First-principles data

HSE06 on r2SCAN geometries gives a Zn atom (bonded to 4 O and 1 H; to 4 O without the defect; 1.84 Å from the defect) at interstitial H (charge -1; as H on metal; nearest metals Ga at 1.6 Å, Zn at 1.8 Å, Zn at 2.5 Å, Ga at 2.6 Å and Zn at 2.7 Å) in amorphous InGaZnO4 (cooled at 3 K/ps) (remark: such values missed their lab check; a learned potential made the glass; usually not the lowest form at this charge) a quadrupole coupling C_Q of ⁶⁷Zn of 15.7 MHz.
DFT (r2SCAN) gives a Zn atom (bonded to 4 O at 1.93 to 2.00 Å) in a-In–Ga–Zn–O with cation ratio In:Ga:Zn = 1:1:4 (quenched structure 2, no defects) (remark: such values missed their lab check; a learned potential made the glass) a quadrupole coupling C_Q of ⁶⁷Zn of -6.8 MHz and a field-gradient asymmetry η of 0.88.
LAK on r2SCAN geometries gives a Zn atom (bonded to 3 O; to 4 O without the defect; 2.35 Å from the defect) at an O vacancy holding one H (charge +1; as H on metal; the missing O was bonded to 1 Ga and 2 Zn; nearest metals Ga at 1.8 Å, Zn at 1.9 Å, Zn at 2.3 Å, Zn at 2.6 Å and Ga at 3.3 Å) in a-In–Ga–Zn–O with cation ratio In:Ga:Zn = 1:3:6 (remark: such values missed their lab check; a learned potential made the glass) a quadrupole coupling C_Q of ⁶⁷Zn of 52.2 MHz.
DFT (r2SCAN) gives a Zn atom (bonded to 4 O; 3.06 Å from the defect) at an O vacancy (charge +2; the missing O was bonded to 1 In and 3 Zn; nearest metals In at 2.1 Å, Zn at 2.3 Å, Zn at 2.7 Å, Zn at 3.1 Å and Zn at 3.2 Å) in amorphous ternary oxide containing indium and zinc in a mole ratio of 1 to 3 (remark: such values missed their lab check; a learned potential made the glass) a quadrupole coupling C_Q of ⁶⁷Zn of 15.7 MHz and a field-gradient asymmetry η of 0.73.